DFT results

We ran r2SCAN on AlGaTi2 (P4/mmm) and found that its cell volume per atom is 15.8 Å³ per atom.
We ran r2SCAN on BaPdSe (I4/mmm) and found that its enthalpy of formation is -1.22 eV atom⁻¹.
We ran r2SCAN on the (0001) surface plane of Ba3Ca4Cl2H12 (P-6) and found that its surface energy σ is 0.59 J m⁻².
We ran r2SCAN on LiMoO3 (R3c) and found that its density is 4.90 g/cc, its formation energy with respect to competing phases is 68 meV per atom, its cohesion energy is 5.34 eV atom⁻¹ and its density of states at the Fermi level is 0.29 per eV per atom.
When the (100) surface of CuP (Pbca) is calculated with r2SCAN, the surface energy σ is 0.64 J m⁻².
When K2HgB3CN2 (C2) is calculated with r2SCAN+rVV10, the bulk elastic modulus is 51 GPa.
When the (0001) surface plane of In2K2La5Te6 (R-3m) is calculated with r2SCAN+rVV10, the surface energy σ is 0.49 J m⁻².
When the (110) surface of Pr3Pt3Sb4 (I-43d) is calculated with r2SCAN (remark: on (110), nearest to Pr and Pt), the final-state energy for CH4 dissociation onto adjacent sites (r2SCAN) is 1.08 eV.